Simulation summary

When an extra Ag atom in amorphous Zr2Al2O7 (charge 0, mean over cells) is calculated with HSE06 on r2SCAN geometries (remark: not checked against measurements; a learned potential made the glass; charge or spin leaves the guest in some cells), the barrier to migrate 10 Å from its lowest site is 2.35 eV.